Calculated properties

Calculations on the (110) surface plane of orthorhombic Pd3Zn5 intermetallic in Cmmm (half a layer of Zn termination above Pd) with r²SCAN yield a work function φ of 4.4 eV.

Calculations on the (001) surface plane of orthorhombic La4Pt2Bi intermetallic in Cmcm (La termination above Pt) with r²SCAN yield a work function φ of 2.6 eV.

Calculations on the monoclinic nickel palladium silicide NiPd3Si4(100) surface in P21/m (Si termination above Si and Ni2Pd2) with r²SCAN yield a work function φ of 4.9 eV.

With r²SCAN, we obtain for the tetragonal tungsten bronze Ba3Nb5O15(100) surface (O (out of NbO2) termination above NbO) a work function φ of 3.3 eV.

Calculations on the monoclinic hafnium zirconium carbide Hf2Zr2C3(100) surface in C2/m (Zr termination above Hf) with r²SCAN yield a work function φ of 4.6 eV.

Calculations on the cubic aluminum titanium nitride Al3TiN4(210) surface in Pm-3m (AlN (out of AlTiN2) termination above Al2N2) with r²SCAN yield a work function φ of 3.2 eV.

Calculations on the (100) surface plane of purple gold (AuAl2) (Au termination above 2 Al) with r²SCAN yield a work function φ of 4.3 eV.

With r²SCAN, we obtain for the (001) surface plane of monoclinic Y4Ni6Al23 intermetallic in C2/m (Al termination above Al and Al) a work function φ of 4.3 eV.

With r²SCAN, we obtain for the hexagonal scandium germanide Sc5Ge3(10-10) surface in P63/mcm (ScGe termination above Sc) a work function φ of 3.3 eV.

Calculations on the (112) surface of AgCuZnSnTe4 in I-4 (ending in AgCuZnSn over 2 Te) with r2SCAN+rVV10 yield a work function φ of 4.4 eV.

With r²SCAN, we obtain for the B2 ZrRu(111) surface (half a layer of Ru termination above Zr) a work function φ of 3.6 eV.

Calculations on the (10-11) surface of Hf6CN2 in P-31m (ending in Hf over N, Hf, Hf and C) with r²SCAN yield a work function φ of 3.0 eV.

Calculations on the (100) surface of SmCoGa5 in P4/mmm (ending in SmCoGa2 over 3 Ga) with r²SCAN yield a work function φ of 3.9 eV.

Calculations on the (001) surface plane of orthorhombic Zr5Ga intermetallic in Cmmm (3 Zr termination above Zr2Ga) with r²SCAN yield a work function φ of 4.0 eV.

With r²SCAN, we obtain for the C14 TaCo2(0001) surface in P63/mmc (3 Co termination above Ta) a work function φ of 4.9 eV.

Calculations on the (0001) surface plane of hexagonal ScAuAl intermetallic in P-62c (Sc3Au termination above Au) with r²SCAN yield a work function φ of 3.1 eV.

Calculations on the (110) surface plane of cubic ZrNi4Zn intermetallic in F-43m (half a layer of Ni termination above ZrNi2Zn) with r²SCAN yield a work function φ of 4.2 eV.

Calculations on the (011) surface plane of orthorhombic VCr2Ga intermetallic in Ama2 (half a layer of V termination above VCrGa) with r²SCAN yield a work function φ of 3.9 eV.

With r²SCAN, we obtain for the orthorhombic strontium iridium silicide Sr2IrSi3(001) surface in Fmmm (2 Si termination above IrSi) a work function φ of 4.9 eV.

With r²SCAN, we obtain for the cubic chromium silicide Cr3Si(110) surface in Pm-3n (Cr termination above Si) a work function φ of 3.9 eV. Experimentally, Cr3Si (phase not stated) has a work function of 3.23 eV (1400 K, thermionic emission).

With r²SCAN, we obtain for the hexagonal La10 O3 Si8(0001) surface in P6/mmm (La3Si8 termination above La7O3) a work function φ of 3.1 eV.

Calculations on the tetragonal barium copper gold antimonide Ba2Cu3AuSb4(001) surface in P-4m2 (half a layer of CuAu termination above Sb) with r²SCAN yield a work function φ of 4.9 eV.

With r²SCAN, we obtain for the (0001) surface of Y3FeGa3Ge2 in P-62m (ending in Y3Fe over Ga3Ge2) a work function φ of 3.6 eV.

With r²SCAN, we obtain for the D022 VPd3(101) surface (half a layer of Pd termination above Pd and V) a work function φ of 4.5 eV.

Calculations on the (110) surface plane of orthorhombic Mn5Co3 intermetallic in Cmmm (Co termination above Mn) with r²SCAN yield a work function φ of 4.2 eV.

With r²SCAN, we obtain for the orthorhombic iridium fluoride IrF4(001) surface in Fdd2 (2 F termination above IrF2) a work function φ of 8.6 eV.

With r²SCAN, we obtain for the (111) surface of SrIr2 in Fd-3m (ending in half a plane of Ir over Sr) a work function φ of 2.4 eV.

Calculations on the (10-10) surface plane of hexagonal DyMgIn intermetallic in P-62m (Mg termination above In) with r²SCAN yield a work function φ of 4.0 eV.

With r²SCAN, we obtain for the (100) surface plane of tetragonal Co3Pt5 intermetallic in P4/mmm (CoPt3 termination above Co2Pt2) a work function φ of 4.7 eV.

Calculations on the (001) surface plane of orthorhombic BaAg2GaSn intermetallic in Imm2 (half a layer of Ag termination above Ba) with r²SCAN yield a work function φ of 3.2 eV.

Calculations on the (101) surface of YB2C2 in P4/mbm (ending in Y over BC) with r²SCAN yield a work function φ of 2.6 eV.

With r²SCAN, we obtain for the (11-21) surface plane of hexagonal YMgGa intermetallic in P-62m (2 Ga termination above 2 Y) a work function φ of 3.9 eV.